Calculated properties

compound; space group; system; functional; remark; result
SiCl4/Si(111):Cl, with each top-layer Si bonded to a single Cl; -; molecularly adsorbed at 0.87 per nm²; CCSD(T)-corrected RPA+rSE//r2SCAN+rVV10; not checked against measurements; adsorption energy E_ads (negative = exothermic) -0.31 eV
4H-SiC; -; cobalt on the silicon site, lowest-energy structure taken separately for each charge; HSE06; "the spin is unsure; not checked against measurements"; "relaxation volume (charge state -1, electron reservoir at the VBM) 3.8 Å³; V_rel (q = -1, EF = CBM) 3.4 Å³; dΔE_f/dε for (001) in-plane biaxial strain (positive in tension), q = -1, εF = 0 at the VBM -66 meV/%; strain sensitivity of the defect formation energy under [100] uniaxial tensile stress, signed minimum over orientations (q = -1, Fermi level at VBM) -32 meV/%; strain coefficient of the formation energy (tension positive) for uniaxial loading along [100] with free lateral relaxation, most positive over orientations, charge -1, Fermi level at EV -14 meV/%"
amorphous In2O3; -; "O atom (bonded to 4 In; 3.17 Å from the defect) at an O vacancy holding two H (charge +2; as one H on metal and a hydroxyl; the missing O was bonded to 4 In; nearest metals In at 2.0 Å, In at 2.3 Å, In at 2.4 Å, In at 3.0 Å and In at 3.7 Å)"; LAK on r2SCAN geometries; "such values missed their lab check; a learned potential made the glass"; ¹⁷O quadrupolar coupling constant C_Q -1.92 MHz
amorphous In-Ga-Zn-O (In:Ga:Zn = 4:2:3); -; "O atom (bonded to 4 In; 3.94 Å from the defect) at an O vacancy (charge 0; the missing O was bonded to 3 In and 1 Zn; nearest metals In at 1.8 Å, Zn at 1.8 Å, In at 2.5 Å, In at 3.1 Å and Zn at 3.6 Å)"; r²SCAN; "not checked against measurements; a learned potential made the glass; with the core hole its sign may differ"; "O 1s XPS binding energy shift (initial-state approximation) referenced to the mean of all O sites in the defect-free film 0.47 eV; initial-state contribution to the O 1s binding energy shift, referenced to the same atom with no defect present -0.12 eV"
the gas-phase dissociation CF3SO3H → CF3SO2 + OH; -; parent molecule: trifluoromethanesulfonic acid; B2GP-PLYP-D3(BJ)//ωB97X-D3(BJ); not checked against measurements; energy required to break the bond at T = 0 K 3.64 eV
Rh vacancy at the Si-terminated RhSi(011) surface (MnP structure); -; unreconstructed surface, lowest-energy termination; RPBE; not checked against measurements; 300 °C effective formation energy referred to the bulk crystal at stoichiometry 1.30 eV
hydroxylated (101) face of α-cristobalite SiO2 with 4.9 OH nm⁻² present as single silanols; -; "band of the O-H stretch of hydrogen-bonded OH bonded to Si (the higher in wavenumber of 2 such; one mode per cell) at the reacting site after the step O-H* + SiPh(OMe)3 → O-SiPh(OMe)2* + MeOH, cell area 1.6 nm²"; r2SCAN+rVV10; the product may have lower forms; "mean internuclear distance r of the bonds taking part in the stretch 0.972 Å; Cartesian interatomic force constant along the bond 44.1 eV/Å²; H-bond length d(H···O) 1.86 Å"
WO3(001) (monoclinic, clean surface); -; ordered monolayer of the thiol C11H24OS (R-SH → RS* + H*, R = 11-hydroxyundecyl, H* on a surface anion), 1.84 molecules/nm², 1 per cell; rev-vdW-DF2; "this kind of calculation missed its lab check; such tilts were far too large; protons moved, so the layer isn't quite the equation's product"; chain tilt angle from the surface normal 70 °
HfO2(001) (monoclinic, hydroxylated, 7.6 bridging OH/nm²); -; "band of the bend of OH bonded to two Hf (the 2nd highest in wavenumber of 3 such; 4 modes per cell) at the reacting site before the step O-H* + HfCl4 → O-HfCl3* + HCl, cell area 1.1 nm²"; r2SCAN+rVV10; such values missed their lab check in r2SCAN+rVV10; "harmonic vibrational frequency (intensity-weighted average) 723 cm-1; harmonic wavenumber with deuterium substituted for hydrogen 548 cm-1"
cubic Cs; Fm-3m, #225; r²SCAN geometry; PBEsol; -; mean Fermi velocity vF 5.79 ×10⁵ m/s
amorphous form of InGaZnO4; -; "O atom (bonded to 3 In and 1 Zn; 2.56 Å from the defect) at an O vacancy (charge 0; the missing O was bonded to 2 In and 2 Zn; nearest metals In at 1.4 Å, Zn at 1.8 Å, In at 2.4 Å, Zn at 2.8 Å and In at 3.8 Å)"; r²SCAN; "not checked against measurements; a learned potential made the glass; with the core hole its sign may differ"; "O 1s XPS binding energy shift (initial-state approximation) referenced to the mean of all O sites in the defect-free film -0.15 eV; initial-state contribution to the O 1s binding energy shift, referenced to the same atom with no defect present 0.12 eV"
gaseous tetraethoxohafnium (Hf(OEt)4); -; Hf atom (bonded to 4 O), free molecule; r2SCAN ΔSCF on r2SCAN+rVV10 geometries; "its lab check passed, but lacked some of these elements; less sure for a transition metal in a compound"; "ΔBE(Hf 4f7/2) vs. gas-phase HfCl4 (reference Hf bonded to 4 Cl) -2.92 eV; initial-state term of ΔEB(Hf 4f7/2) relative to Hf attached to 4 Cl in HfCl4 gas -3.06 eV; final-state contribution to the Hf 4f7/2 core-level shift relative to Hf bonded to 4 Cl in gas-phase HfCl4 0.14 eV"
amorphous Ta2O5 with 4.7 OH per nm²; -; bis(acetylacetonato)dicarbonylruthenium adsorbed, 1.27 nm² cell; transition-state theory on optB88-vdW//r2SCAN+rVV10; "not checked against measurements; crowded by its periodic images; one patch of a glass that a learned potential made; the slab has a lower form"; "activation energy for molecular desorption from the Arrhenius equation at 250 °C 1.82 eV; log10(k_des/s⁻¹) for molecular desorption at 150 °C -0.4; log10(k_des/s⁻¹) for molecular desorption at 250 °C 3.7; log10(k_des/s⁻¹) for molecular desorption at 350 °C 6.6; log10(k_des/s⁻¹) for molecular desorption at 450 °C 8.6"
AbA-BcB-CbC-BaB-stacked 4-layer WSe2; -; stacking sequence read from the bottom up, capital letters denote anions; HSE06 on r2SCAN+rVV10 geometries; not checked against measurements; "absolute Γ-point VBM position (referenced to the vacuum above) -5.306 eV; fraction of the VBM state localized on layer 1 from the bottom 7 %; fraction of the VBM state localized on layer 2 from the bottom 36 %; fraction of the VBM state localized on layer 3 from the bottom 43 %; fraction of the VBM state localized on layer 4 from the bottom 14 %; conduction band minimum at 0.53 of the way along Γ–K relative to the top vacuum level -3.636 eV"
orthorhombic HfSi2; Cmcm, #63; stoichiometric compound; PBEsol + transition-state theory with r2SCAN vibrations; "the same calculation in r2SCAN missed its lab check on diffusion in compounds; a lower path may exist"; "activation energy for net-transport (not tracer) diffusion of Hf along the a axis at 300 °C 4.24 eV; log10 D_Hf (cm²/s) at 100 °C, ∥ a, net transport, not tracer -58.1; log10 D_Hf (cm²/s) at 300 °C, ∥ a, net transport, not tracer -38.1; log10 D_Hf (cm²/s) at 400 °C, ∥ a, net transport, not tracer -32.6"
the first transition state in the aqueous cleavage of the Si-O bond of Si((CH2)3NH2)(OH)2-OSiH3 (a cluster model of a low-k film or a silane's monolayer) by OH⁻; -; "3 further explicit waters, etchant at 1 mol/L, associative path; at this point: Si-O forms"; B3LYP-D4/C-PCM; -; "Si–O distance to the leaving group 1.686 Å; absolute value of the imaginary frequency 178 cm-1; forming Si–O bond distance 2.380 Å; angle between the incoming and leaving groups at the reaction center 174 °"